DFT results

In vacancy near the Al2O3/cation-terminated In0.5Ga0.5As(001) interface, 6.4 Å into the In0.5Ga0.5As from interface 2, the lower cation-terminated (001) face of In0.5Ga0.5As against Al2O3, at a site bonded to 4 As by r2SCAN (remark: one site in one model; one charge is only metastable; the same calculation in HSE06 missed its lab check) -> (-2/-3) charge transition level above the VBM of In0.5Ga0.5As 0.52 eV